First-principles data

According to DD-RSH-CAM, Y-site Ca (Ca_Y) in cubic Y2O3 (8a site, CN = 6 (O), d_avg = 2.28 Å) has a dNN(Ca–O) at q = +1 of 2.30 angstrom and a displacement of Ca from the lattice site in charge state +1 of 0.11 angstrom.